Simulation summary

crystal & system & functional & remark & log10 of the net rate per site in s⁻¹, ignoring competing reactions (150 °C) & log10 of the net rate per site in s⁻¹, ignoring competing reactions (250 °C) & log10 of the net rate per site in s⁻¹, ignoring competing reactions (350 °C) \\
\hline
amorphous SiO$_2$ film surface with an areal OH density of 4.1/nm² & reaction O-H* + Hf(NMe2)4 → O-Hf(NMe2)3* + HNMe2 (Hf(NMe2)4 = tetrakis(dimethylamido)hafnium) at a full inhibitor layer of methanesulfonic acid (bound by MeSO3H + OH* → CH3SO3* + H2O; 3.4 per nm²), at a gas pressure of 10 Pa, in a 1.45 nm² simulation cell & transition-state theory on ωB97M-V//r2SCAN+rVV10 & not checked against measurements; from a constrained structure, not a true saddle; one patch of a glass that a learned potential made; the slab has a lower form; with estimated vibrations & -12.6 & -11.2 & -10.3 \\